DFT results

r²SCAN predicts that ScIr₂Ga₃ [Cmcm, No. 63] has an imaginary part of the interband dielectric function at 0.5 eV of 30, an imaginary part of the interband dielectric function at 0.75 eV of 33, an imaginary part of the interband dielectric function at 1 eV of 39, an imaginary part of the interband dielectric function at 1.25 eV of 29, an imaginary part of the interband dielectric function at 1.5 eV of 20 and an imaginary part of the interband dielectric function at 2 eV of 20.
r²SCAN gives TiNiRhPd [Pmmm, No. 47] an imaginary part of the interband dielectric function at 3 eV of 24 and an imaginary part of the interband dielectric function at 5 eV of 6.4.